When MgCd3S4 [I-42m] is calculated with PBEsol, the formation energy per atom is -0.84 eV atom⁻¹. We ran PBEsol on GeSn5N8 [F-43m] and found that its computed band gap E_g is 0.37 eV. We ran LDA on Pt2Se3 [Cmcm] and found that its average DOS within approximately ±0.2 eV of the Fermi level is 0.285 states/eV per atom. We ran LDA on Sc2Fe2CSn2 [C2/m] (spin polarisation off) and found that its average DOS within approximately ±0.4 eV of the Fermi level is 0.807 states/eV per atom. When TiPbC2 [P3m1] (keeping the GePbC2 lattice) is calculated with r2SCAN, the average DOS within approximately ±0.4 eV of the Fermi level is 0.230 states/eV per atom. We ran PBEsol+SOC on L12 Fe3Ga [Pm-3m] (-0.75% uniaxial strain along [111]) and found that its average DOS within approximately ±0.2 eV of the Fermi level is 0.567 states/eV per atom, its maximum local spin moment is 2.297 μB and its maximum absolute local orbital moment is 0.059 μB. When unstrained Fe3Ga (Fm-3m) is measured, the ordered moment is 2.18 μB (for Fe, 298 K, site D). When CrMnCo4Al2 [P4/mmm] is calculated with HSE06 (remark: doubtful: the cell isn't fully relaxed), the formation energy per atom is -0.15 eV atom⁻¹. When Pd5Li [Cmmm] is calculated with r2SCAN, the density is 10.30 g/cm3, the average nearest-neighbour interatomic distance is 2.713 Å, the cell parameter a is 3.846 Å, the length of lattice vector b is 11.72 Å, the unit-cell edge length c is 3.856 Å and the ⟨d_NN⟩ (Li site, 12-fold coordination) is 2.721 Å. When Cd3Zn2Se3Te2 [Cm] (-1.5% uniaxial strain along [100]) is calculated with Stillinger-Weber (force field), the V/N is 27.7 Å3/atom. We ran PBEsol on Ga3AlBSb5 [R3m] ((0001) in-plane biaxial strain of +1%) and found that its average DOS within approximately ±0.2 eV of the Fermi level is 0.042 states/eV per atom, its strain energy E_s is 1.997 meV atom⁻¹ and its mean in-plane stress σ_∥ (positive = tensile) is 1.186 GPa. When Ru4Co2PtNi [Amm2] is calculated with PET-OMat-S (machine-learned potential), the V/N is 13.0 Å3/atom. When ZrNb2Pt [Ama2] (at p = 6 GPa) is calculated with r²SCAN-L, the average DOS within approximately ±0.2 eV of the Fermi level is 0.658 states/eV per atom.